DFT results

compound; space group; functional; remark; energy relative to the composition-weighted average of CaZn5 and CaCu5 in their P6/mmm forms [meV/atom]
CaZn3Cu2; P6/mmm, No. 191; vdW-DF-cx; doubtful; -38.27
CaZnCu4; Cmmm, No. 65; r2SCAN; doubtful; -19.21